Compound & Symmetry & Case & Theory & Calculated energy band gap [eV] \\
\hline
HfSSe & C2/m & - & HSEsol & 1.21 \\
Zn₃SeTe₂ & I4/mmm & - & GGA-PBEsol & 0.00 \\
thallium gold selenide (TlAuSe) & P4/mmm & pressurized to 15 GPa & PBE+SOC & 0.00 \\
AlB5N6 & P3m1 & +1% uniaxial strain along [1-100] & GFN1-xTB (tight binding) & 0.90 \\
antiperovskite ZnCNi₃ & - & +3% equibiaxial strain in (001), other strain components zero & LDA (VWN) & 0.00 \\
ordered TlCl₀.₅I₀.₅ & Amm2 & [100] axis strained uniaxially by -4.5% & HSE06 & 2.25 \\
cesium lithium iron fluoride (Cs₂LiFeF₆) & P3̄m1 & in the Rb₂LiFeF₆ lattice & HSEsol & 4.92 \\
ZrSSe & - & freestanding sheet & HSE06 & 1.45 \\